Computed values

reaction OH* → H* + O* on C54-TiSi2(131) by non-spin-polarized r2SCAN+rVV10//rev-vdW-DF2 (remark: the same calculation in rev-vdW-DF2 missed its lab check; these minima needn't be the lowest) -> forward activation energy from the local minimum immediately preceding the transition state 0.699 eV, transition-state energy relative to the local minimum just after it on the reaction path 1.277 eV
the reaction cyclo[CCHCH(O)CH2CH2CH]* → cyclo[CCCH2CH2CH(O)CH]* + H* on W(110) by non-spin-polarized r2SCAN+rVV10//rev-vdW-DF2 (remark: the same calculation in rev-vdW-DF2 missed its lab check; these minima needn't be the lowest) -> forward activation energy from the local minimum immediately preceding the transition state 0.292 eV, transition-state energy relative to the local minimum just after it on the reaction path 1.288 eV
reaction AlH2(acac)* → AlH2* + acac* on Ni2Al3(10-11), acac: acetylacetonate by non-spin-polarized r2SCAN+rVV10//rev-vdW-DF2 (remark: the same calculation in rev-vdW-DF2 missed its lab check; these minima needn't be the lowest) -> forward activation energy from the local minimum immediately preceding the transition state 0.437 eV, transition-state energy relative to the local minimum just after it on the reaction path 0.065 eV
reaction Al(N(CH3)2)2* → Al(N(CH3)2)* + N(CH3)2* on η2-CuAl(001) by non-spin-polarized r2SCAN+rVV10//rev-vdW-DF2 (remark: the same calculation in rev-vdW-DF2 missed its lab check; these minima needn't be the lowest) -> forward activation energy from the local minimum immediately preceding the transition state 1.430 eV, transition-state energy relative to the local minimum just after it on the reaction path 0.098 eV
the reaction CFO* → CF* + O* on Pt(111) by non-spin-polarized r2SCAN+rVV10//rev-vdW-DF2 (remark: the same calculation in rev-vdW-DF2 missed its lab check; these minima needn't be the lowest) -> forward activation energy from the local minimum immediately preceding the transition state 2.177 eV, transition-state energy relative to the local minimum just after it on the reaction path 1.119 eV